{"compound": "amorphous oxide with a metal composition of In:Ga:Zn = 3:2:1", "system": "O atom (neighbours In at 2.03 Å (which has 5 O), In at 2.07 Å (6 O), In at 2.09 Å (5 O)), sample 1, generated by quenching, no defect introduced", "method": "LAK ΔSCF on r²SCAN geometries", "remark": "not checked against measurements; a learned potential made the glass", "oxygen 1s core-level binding energy minus its mean value in the film without defects [eV]": -0.45}
{"compound": "amorphous Al₂O₃/amorphous InGaZn₄O₇ heterostructure", "system": "O atom (bonded to 2 Al at 1.83 to 2.03 Å and 2 Zn at 1.96 to 2.00 Å; bonded to the added Al; 0.6 Å into the amorphous InGaZn4O7 from the interface) at Al on Zn's site with added H (charge +2; 2.2 Å into the amorphous InGaZn4O7 from the interface) in a stack", "method": "HSE06 ΔSCF", "remark": "atoms' shifts narrowly missed their lab check; one small model of the interface; includes a wider rearrangement of the stack", "change in the same atom's O 1s binding energy on introducing the defect [eV]": 1.02}
{"compound": "B4 ZnO", "system": "native Zn interstitial adjacent to Ag incorporated on the Zn sublattice, charge +1, atom: O with 4 Zn at 1.94 to 2.31 Å and 1 Ag at 2.12 Å, 2.1 Å from the defect", "method": "r²SCAN ΔSCF", "remark": "such values missed their lab check", "O 1s BE shift vs. pristine crystal [eV]": -0.17, "initial-state term of ΔE_B(O 1s) (defective minus perfect crystal) [eV]": 0.11, "final-state contribution to the O 1s core-level shift relative to the perfect crystal [eV]": -0.28}
{"compound": "amorphous indium-zinc oxide (1:1 In:Zn)", "system": "O atom (of a hydroxyl; neighbours Zn at 2.04 Å (which has 4 O), In at 2.21 Å (6 O), In at 2.25 Å (6 O); H at 1.008 Å; 1.01 Å from the defect) at interstitial H (charge +1; as a hydroxyl; nearest metals In at 2.3 Å, Zn at 2.5 Å, In at 2.6 Å, In at 2.6 Å and In at 2.9 Å)", "method": "LAK ΔSCF on r²SCAN geometries", "remark": "a learned potential made the glass; without the cell's charged background, about 0.2 eV higher per unit of positive charge", "oxygen 1s core-level binding energy minus its mean value in the film without defects [eV]": 1.74}
{"compound": "amorphous In-Ga-Zn oxide (In:Ga:Zn = 4:2:3)", "system": "O atom (of a hydroxyl; neighbours Zn at 2.12 Å (which has 4 O), In at 2.22 Å (6 O), In at 2.38 Å (4 O); H at 0.975 Å; 0.98 Å from the defect) at interstitial H (charge -1; as a hydroxyl; nearest metals Zn at 2.7 Å, Ga at 2.7 Å, Zn at 2.7 Å, In at 2.8 Å and In at 3.0 Å)", "method": "r²SCAN ΔSCF", "remark": "a learned potential made the glass; metals trap two of the electrons, and in HSE06 such forms are almost never as stable as charge +1; includes a lasting rearrangement of the glass; without the cell's charged background, about 0.2 eV higher per unit of positive charge", "oxygen 1s core-level binding energy minus its mean value in the film without defects [eV]": 0.76}
{"compound": "amorphous HfO2 on amorphous InGaZnO4", "system": "O atom (bonded to 2 Hf at 2.01 to 2.11 Å and 1 Ga at 2.09 Å; 0.4 Å into the amorphous InGaZnO4 from the interface) in a stack", "method": "PBEsol ΔSCF on HSE06 geometries", "remark": "atoms' shifts narrowly missed their lab check; one small model of the interface", "O 1s core-level shift with respect to the mean binding energy in the a-InGaZnO₄ interior [eV]": -0.58, "initial-state contribution to the O 1s core-level shift relative to the mean line inside the amorphous InGaZnO₄ [eV]": -0.70, "screening contribution to the O 1s binding energy shift relative to the average in the amorphous InGaZnO₄ interior [eV]": 0.12}
{"compound": "amorphous oxide with a metal composition of In:Ga:Zn = 3:1:1", "system": "O atom (neighbours Ga at 1.94 Å (which has 4 O), In at 2.07 Å (5 O), In at 2.24 Å (5 O), In at 2.39 Å (6 O); 2.27 Å from the defect) at an O vacancy holding one H (charge +1; as H on metal; the missing O was bonded to 2 In and 1 Ga; nearest metals Ga at 1.6 Å, In at 2.2 Å, In at 2.6 Å, In at 3.2 Å and In at 3.6 Å)", "method": "r²SCAN ΔSCF", "remark": "not checked against measurements; a learned potential made the glass; without the cell's charged background, about 0.2 eV higher per unit of positive charge", "oxygen 1s core-level binding energy minus its mean value in the film without defects [eV]": 0.81}
{"compound": "SiO₂/strained-Si₀.₇₅Ge₀.₂₅(001) (in-plane lattice constant of Si)", "system": "O atom (bonded to 2 Si at 1.59 to 1.74 Å with an angle of 125°; 3.4 Å from the defect's centre; 1.4 Å into the amorphous SiO2 from the interface) at an O vacancy with added F (charge -1; 3.8 Å into the amorphous SiO2 from the interface) in a stack", "method": "HSE06 ΔSCF", "remark": "atoms' shifts narrowly missed their lab check; one small model of the interface; the alloy is an ordered stand-in", "change in the same atom's O 1s binding energy on introducing the defect [eV]": -1.27}